Calculated properties

crystal	symmetry	system	theory	remark	result
S_Si associated with H near the HfO2/SiO2/Si0.75Ge0.25(001) interface, Si0.75Ge0.25 strained to Si	-	2.5 Å below interface 1 on the Si0.75Ge0.25 side, top SiO2/Si0.75Ge0.25(001) interface	HISS	one site in one model; shallow levels aren't counted; includes a wider rearrangement of the stack	q(E_F = E_VBM), Si0.75Ge0.25 1 e; q (E_F at Si0.75Ge0.25 CBM) -1 e
Si	-	Ge_Si-Cu_i complex, total spin moment of 0 μB in the +1 charge state and 1 μB in the 0 charge state	r2SCAN	depends on the cell's size; such values missed their lab check	E(q = +1, R_eq of q = 0) − E(q = +1, R_eq of q = +1) 0.01 eV; Huang-Rhys parameter for charge state +1, from the relaxed geometry of charge state 0 0.25; energy of the effective phonon mode at charge +1, 1D configuration coordinate for the +1/0 transition 33 meV; E(q = 0, R_eq of q = +1) − E(q = 0, R_eq of q = 0) 0.01 eV; Huang-Rhys parameter for charge state 0, from the relaxed geometry of charge state +1 0.24; energy of the effective phonon mode at charge 0, 1D configuration coordinate for the +1/0 transition 33 meV
amorphous In-Ga-Zn oxide (In:Ga:Zn = 2:1:3)	-	In atom (bonded to 5 O; 3.99 Å from the defect) at an O vacancy (charge +2; the missing O was bonded to 2 In and 2 Zn; nearest metals Zn at 1.8 Å, In at 2.6 Å, Zn at 2.6 Å, In at 2.7 Å and In at 3.4 Å)	r2SCAN	not checked against measurements; a learned potential made the glass; includes a lasting rearrangement of the glass; without the cell's charged background, about 0.2 eV higher per unit of positive charge; with the core hole its sign may differ	initial-state contribution to the In 1s binding energy shift from the average over In atoms in the defect-free film -0.27 eV; initial-state In 1s core-level shift (CLS) from the same atom's binding energy in the pristine structure -0.27 eV
Cu	No. 225	randomly distributed Re_Cu substitutional defects, c = 12.0/100 per lattice site	LDA on PBEsol geometries	-	density of states at the Fermi level 0.48 states/(eV atom)
amorphous In-Zn oxide (In:Zn = 1:2)	-	In atom (bonded to 6 O; 3.95 Å from the defect) at interstitial H (charge -1; as H on metal; nearest metals Zn at 1.8 Å, In at 1.9 Å, In at 2.3 Å, Zn at 2.8 Å and Zn at 3.2 Å)	r2SCAN	such values missed their lab check, which had only other elements; a learned potential made the glass; usually not the lowest form at this charge; includes a lasting rearrangement of the glass	nuclear quadrupole interaction constant C_Q(¹¹⁵In) -145 MHz; EFG asymmetry parameter η 0.71
Mo((CH3)3CN)2(N(CH3)2)2 adsorbed on Mo(321) precovered with 5.4 CO per nm²	-	1.67 nm² of surface per periodic cell	rev-vdW-DF2	-	net Bader charge of the adsorbate -1.05 e; work function change upon adsorption, ΔΦ -1.14 eV; highest harmonic vibrational frequency of the adsorbate 3133 cm^-1
SiCl4* → SiCl3* + Cl* elementary reaction on Si-terminated IrSi ((011) facet, axes b < a < c) with an P precoverage of 10.2 per nm²	-	1.57 nm² of surface per periodic cell	RPBE//rev-vdW-DF2	DFT didn't follow the whole path; the reactant is unbound in this method, so this means little	reaction barrier measured from the adsorbed reactant 1.12 eV
Ti	No. 194	potassium impurity atoms dissolved	r2SCAN	this method missed its lab check on differences between solutes; this route is in doubt	Q_vac (equilibrium, from the most stable site) 2.42 eV
amorphous 2:1:2 indium-gallium-zinc oxide	-	O atom (neighbours Ga at 1.84 Å (which has 4 O), Zn at 2.00 Å (4 O), Zn at 2.07 Å (3 O), Zn at 2.28 Å (4 O); 2.63 Å from the defect) at interstitial H (charge -1; as H on metal; nearest metals Zn at 1.7 Å, Zn at 1.7 Å, In at 3.2 Å, In at 3.2 Å and Zn at 3.5 Å)	LAK ΔSCF on r2SCAN geometries	not checked against measurements; a learned potential made the glass; usually not the lowest form at this charge; without the cell's charged background, about 0.2 eV higher per unit of positive charge	O 1s binding energy relative to the average for oxygen in the defect-free film -0.41 eV
aqueous-phase scission of the silicon–oxygen bond in Si(OSiH3)F2-OSiH3 (a molecular model for SiO2) by the F⁻ ion	-	microsolvated by 4 extra waters, 1 mol/L etchant, associative route	LC-ωPBE-D3(BJ)/SMD//B3LYP-D4	this method missed its lab check	G_rel of the reactant complex (RC) at 25 °C, with the infinitely separated reactants set to zero 21.4 kJ mol⁻¹; ΔG_TS1 relative to the sum of the isolated reactants (Si–F bond making, T = 25 °C) 22.4 kJ mol⁻¹; relative Gibbs energy of intermediate 1 (adduct, 25 °C, separated reactants = 0) -4.2 kJ mol⁻¹; Gibbs energy of the Si–O bond-forming transition state (TS2) at 25 °C measured from the reactants at infinite separation 19.7 kJ mol⁻¹; ΔG of the second intermediate vs. separated reactants (adduct, 25 °C) 6.4 kJ mol⁻¹; Gibbs free energy change at 25 °C from the separated reactants to the third transition state (3 H transfers) 40.8 kJ mol⁻¹
Mg/Ti co-substituted wurtzite AlN with cation-site fractions of 8.33% Mg and 8.33% Ti	-	(0001) epitaxial film, biaxial strain of +1%, alloy modelled by one Al40Mg4Ti4N48 SQS, spatially uniform P reversal passing through hexagonal BN-like layers	r2SCAN	the same calculation in r2SCAN+rVV10 missed its lab check; real films switch at far lower fields	E_c,int from the path's maximum slope, forward direction 26.2 MV/cm; intrinsic E_c from the steepest slope of the path (backward) 25.0 MV/cm
zinc blende AlN with C on 4.17% of the anion sites and O on 4.17% of the anion sites	-	Al48C2N44O2 cell at its equilibrium lattice parameters	r2SCAN+rVV10	-	effective coordination number of Al 4.0; mean Al bond length 1.893 Å; effective coordination number of N 4.0; mean N bond length 1.891 Å; effective coordination number of C 4.0; mean C bond length 1.893 Å
a Ga dangling bond (backed by three N) near the interface of SiO2 on the polar faces of Al0.25Ga0.75N	-	0.6 Å into the Al0.25Ga0.75N from interface 1, the metal face, (0001), of Al0.25Ga0.75N against SiO2, total charge 0, reaction: among the atoms of Ga• + HF, a step that breaks F-H and forms Al-F and O-H	RPBE	one path at one site in one model; an end point may not be fully relaxed; the path dips below its end; not checked against measurements	E_FS relative to neutral DB + HF(g) -1.00 eV
single boron atom on a suspended single-layer 1H-WS2 membrane with one sulfur atom missing from its upper side	-	where it lands from above	r2SCAN+rVV10	-	signed height above the sheet's mid-plane 0.92 Å; net Bader charge of boron -0.37 e; PAW-sphere magnetic moment of B 0.06 μ_B; minimum B(guest)–W(sheet) distance 2.08 Å; largest sheet-atom displacement 0.16 Å; total magnetization 1 μ_B
gaseous CF3CHFCF3	-	name: 1,1,1,2,3,3,3-heptafluoropropane	binary-encounter-Bethe (BEB) theory on G0W0 levels//ωB97X-D3(BJ)	this method missed its lab check	maximum total electron-impact ionization cross section 12.6 Å²
WN	No. 221	point defect Br_i, most stable site, Br takes a site of N and pushes that atom out, Br next to 3 W and 7 N, host N/W displaced off the lattice sites, Br taken from Br2 gas	RPBE on rescaled r2SCAN geometries	not checked against measurements; the lowest interstitial has a host atom off its site, which may take a high barrier to reach; in the undisturbed crystal it would dissolve less, bind to vacancies much more strongly and perhaps move faster; the small cell strains the interstitial, raising its energy	solution energy E_sol excluding zero-point energy 5.57 eV; dissolution energy with r2SCAN zero-point correction 5.60 eV
cubic Y2O3	No. 206	Al_Y-Ca_Y complex, charge 0, spin 1/2, on the Y site with 6 O at a mean 2.28 Å and the Y site with 6 O at a mean 2.28 Å, about C1 symmetry, nucleus: Al with 4 O at 1.83 to 1.88 Å, part of the defect, 2.86 Å from the atom with the most spin	DD-PBE0 on HSE06 geometries	a lower, rearranged state exists	quadrupole coupling constant C_Q(²⁷Al) -4.21 MHz; net spin within the atom's Voronoi cell -0.006 electrons
bilayer MoSSe with the S–S interface (Se–Mo–S/S–Mo–Se) and AbA BcB stacking	-	at 2 GPa vertical pressure, sites listed from the bottom up, capitals for anions	r2SCAN+rVV10	not checked against measurements	transferred electron density Δn (bottom layer → top layer) 3.35 ×10¹² cm⁻²
PtSSe (S-Pt-Se from the bottom) on SnS2 bilayer as its top layer slides from the AbC AbC into the AbC BcA stacking	-	anion positions in capital letters, lowest plane first, strained to remove the lattice mismatch	r2SCAN+rVV10	not checked against measurements	lattice parameter a 3.630 Å; equibiaxial strain in the SnS2 layer -0.69 %; biaxial strain of the PtSSe (S-Pt-Se from the bottom) layer 0.65 %; magnitude of the electrostatic potential drop across a lone PtSSe layer on this lattice 0.736 V; change in the vacuum-to-vacuum electric potential difference, top minus bottom 101.8 mV; switchable P_2D (half the absolute change in vertical dipole per area) 0.451 pC/m
amorphous In-Ga-Zn oxide (In:Ga:Zn = 1:3:6)	-	O atom (bonded to 1 In and 2 Zn at 1.84 to 2.05 Å), defect-free, quenched sample 8	r2SCAN with semicore states	such values missed their lab check; a learned potential made the glass	NQCC C_Q for ¹⁷O 5.15 MHz
AlN:Ca,Hf (8.33 and 8.33 cat%, respectively), layered hexagonal structure with the layers fixed flat	-	wz (0001) in-plane lattice, ε_∥ = -2%, 1 SQS, Al40Ca4Hf4N48	PBEsol	not checked against measurements	energy difference from the wurtzite film, E − E_film(wurtzite) 470.4 meV per formula unit
α-cristobalite SiO2(101) with 4.9 single silanols per nm²	-	band of the wag of CH2 bonded to two C (mixed with the wag of CH2 bonded to C and N; bend of OH bonded to Si; the higher in wavenumber of 2 such; one mode per cell) at the reacting site after the step O-H* + SiMe3(NC4H8) → O-SiMe2(NC4H8)* + CH4, 1.6 nm² cell	r2SCAN+rVV10	the product may have lower forms	relative weight of the specified vibration in the band 51 %
free-standing HfO2 slab (parent phase: monoclinic P21/c, orientation: (-111), cation layers: 6)	-	1 substitutional Be (Hf site, second cation layer) and 1 V_O per 44 Å² supercell, clean slab	r2SCAN+rVV10	not checked against measurements; includes a move of the O vacancy to the surface	mean change on doping in the bond vectors of cation layer 1, counted from the face near the dopants 0.90 Å; mean change on doping in the bond vectors of cation layer 2, counted from the face near the dopants 0.52 Å; mean change on doping in the bond vectors of cation layer 3, counted from the face near the dopants 0.13 Å; mean change on doping in the bond vectors of cation layer 4, counted from the face near the dopants 0.05 Å; mean change on doping in the bond vectors of cation layer 5, counted from the face near the dopants 0.02 Å; mean change on doping in the bond vectors of cation layer 6, counted from the face near the dopants 0.01 Å
HfSiO4	No. 141	F_O-P_Si complex, charge -4, C1 symmetry, local vibrational mode: the 2nd highest of 3, mostly of atoms other than the defect's P and F, in a phonon gap	HSE06 at r2SCAN's lattice	its lab check passed, but had no case like this; may lie within the host's longitudinal optical band	ω_harm 711 cm^-1
GaN	-	Fe_Ga-O_N complex, charge 0, spin 2, about Cs symmetry, nucleus: Ga with 4 N at 1.92 to 1.96 Å, 3.09 Å from the atom with the most spin, mean of 2 alike	DD-PBE0 on HSE06 geometries	the isotropic part lacks core polarization	gallium-69 contact hyperfine constant 8.80 MHz; anisotropic part (A∥ − a_iso)/2 of the ⁶⁹Ga hyperfine interaction 0.74 MHz
splitting of surface-bound SiH2I2 into surface-bound SiHI2 and H on the Ni/Si-terminated (111) face of NiSi already carrying 8.6 CO adsorbates per square nanometer	-	1.16 nm² of surface per periodic cell	harmonic transition-state theory on rev-vdW-DF2	this method missed its lab check on clean surfaces' barriers; the surface itself rearranges; the layer rearranges into a higher form than its reference, and a lower one may exist; the barrier may be too low, as DFT didn't follow the whole path	log10 of the reverse reaction rate per site in s⁻¹ at unit coverages and 300 °C 0.3; log10(reaction probability per collision from the gas) at 300 °C, site blocking by the layer ignored -17.1
Ti substituting for Ir at the Σ3 (112)[1-10] symmetric tilt grain boundary in CsCl-type IrAl	-	most stable site, one solute atom per 0.88 nm²	r2SCAN	-	minimum Ti-Ir distance from the solute 2.53 Å; minimum Ti-Al distance from the solute 2.64 Å; net Bader charge of the Ti solute 1.08 e; Hirshfeld-partitioned magnetic moment of solute Ti 1.09 μ_B; site volume of the Ti solute from Voronoi tessellation 14.6 Å^3
zinc-blende GaAs	F-43m	O on As's site next to Si on As's site, charge -1, spin 1/2, about C1 symmetry, nucleus: As with 4 Ga at 2.44 to 2.47 Å, 2.47 Å from the atom with the most spin	DD-PBE0 on HSE06 geometries	this charge is never the stable one; the sign means little, as η is near 1	quadrupole coupling constant e²qQ/h of ⁷⁵As -17.0 MHz
SiO2 on the polar faces of 4H-SiC	-	Si vacancy (charge -2; spin moment 2 μB; 3.8 Å into the 4H-SiC from the interface at the C face (000-1) of 4H-SiC; nearest its centre are C at 2.0 Å, C at 2.1 Å and C at 2.1 Å) in a stack	PBEsol on HSE06 geometries	atoms' shifts narrowly missed their lab check; one small model of the interface	initial-state Si 2p core-electron binding energy shift (ΔCEBE) induced by the defect on one atom lying 3.1 Å from its centre, the highest in value of 3 classes at that radius -0.91 eV; defect-induced initial-state Si 2p core-level shift for one atom 3.2 Å from the defect center -1.26 eV; defect-induced initial-state C 1s core-level shift for one atom 3.6 Å from the defect center -0.77 eV
HBr* + O* → OH* + Br* at the Mo/Si-terminated (110) facet of tetragonal MoSi2	-	-	RPBE//rev-vdW-DF2	not checked against measurements	energy change of the surface reaction, each species adsorbed on its own -0.91 eV
Nb_3 cluster on the clean InP(110) surface	-	putative ground state, reactive adsorption included	rev-vdW-DF2	the same calculation in r2SCAN+rVV10 missed its lab check; an atom lies within the surface; it reacts with the surface, and a lower structure may well be missing	ΔE per atom relative to bulk metal 0.57 eV
sapphire (Al2O3)	-	Ge_Al-Zn_Al complex, charge -1, spin 1/2, about C3 symmetry, nucleus: Zn with 6 O at 1.93 to 2.22 Å, part of the defect, 2.8 Å from the atom with the most spin	r2SCAN on HSE06 geometries	this charge is never the stable one; the isotropic part lacks core polarization	⁶⁷Zn isotropic hyperfine interaction A_iso -1.14 MHz; axial component (A∥ − A_iso)/2 of the ⁶⁷Zn hyperfine tensor 0.09 MHz